compound & space group & theory & first-step mass loss due to Se release [%] \\
\hline
CaAl$_2$Se$_4$ & R-3m & r2SCAN & 57.8 \\